Calculated properties

zincblende indium monophosphide, point defect $\mathrm{Si_{P}}$, charge -1
functional: r2SCAN
distance between Si and its 4 nearest In neighbours: 2.55 Å
stretching force constant between silicon and each of its 4 nearest indium atoms: 7.3 eV/Å²